Computed values

Q: What does CHGNet 0.3.0 (machine-learned potential) give for the (110) face of tetragonal CoFeMnNi in P4mm, No. 99 (6.1 Å thin film)?
A: The surface formation energy is 1.2 J/m².

Task: estimate the SevenNet-0 (machine-learned potential) result for the (10-10) face of trigonal Co2Rh in P-3m1, No. 164 (8.9 Å thin film).
Answer: surface formation energy 1.9 J/m²

Q: What does DFT-LDA give for the (010) face of orthorhombic ordered W0.25Mo0.75 in Immm, No. 71 (6.7 Å thin film) (remark: doubtful: it includes the strain energy of another functional's geometry)?
A: The surface formation energy is 3.4 J/m².

Task: estimate the GGA-PBE result for the (001) face of orthorhombic AuGa in Pnma, No. 62 (12.7 Å thin film) (remark: doubtful: it includes the strain energy of another functional's geometry).
Answer: surface formation energy 0.9 J/m²

Q: What does r²SCAN give for the (11-20) face of hexagonal ordered Ta0.5Nb0.5C in P-6m2, No. 187 (5.5 Å thin film)?
A: The surface formation energy is 2.3 J/m².

Task: estimate the r²SCAN result for the (11-20) face of hexagonal Ge3La3Sc in P-6m2, No. 187 (7.0 Å thin film).
Answer: surface formation energy 1.1 J/m²

Measurements on Ag (Fm-3m) find a mean surface energy of 1.14 J/m².
Task: estimate the EAM (force field) result for the (0001) face of 2H-Ag (7.2 Å thin film).
Answer: surface formation energy 0.6 J/m²

Q: What does r2SCAN+rVV10 give for the (001) face of tetragonal CN2Ti3 in I4/mmm, No. 139 (12.7 Å thin film) (remark: doubtful: it includes the strain energy of another functional's geometry)?
A: The surface formation energy is 1.6 J/m².